Simulation summary

formula & case & theory & remark & electron affinity [eV] \\
\hline
PtSSe & freestanding sheet, parallel-stacked bilayer, S on top of Se & r2SCAN & doubtful & 4.19 \\
BiSbSeTe2 & sheet & PBEsol+D3 & doubtful & 4.21 \\
MoSSe & freestanding sheet, bilayer, 0° twist, Se at the hollow site & HSE06 & doubtful & 4.80 \\
BiSbSTe2 & sheet & PBE+D3 & - & 4.28 \\
molybdenum(IV) telluride (MoTe2) & freestanding sheet, 2L, θ = 180°, Te atop Mo & PBE & - & 3.84 \\
Bi2Se2Te & freestanding sheet, 2L, parallel orientation, Se eclipsing Se & vdW-DF-cx & - & 4.82 \\
tungsten(IV) selenide (WSe2) & freestanding sheet, bilayer, 0° twist, Se at the hollow site & r2SCAN & doubtful & 3.64 \\
Ge2SbBiSe5 & sheet, two layers, parallel, Se over Se & RPBE & doubtful & 4.28 \\